First-principles data

WC run on Zr₂Hf₂P₄I₃Cl, two-dimensional crystal (remark: doubtful: it includes the strain energy of another functional's geometry) finished: enthalpy of mixing from the two-dimensional end members HfZrP₂Cl₂ and HfZrP₂I₂ of the same structure type = 2.481 meV atom⁻¹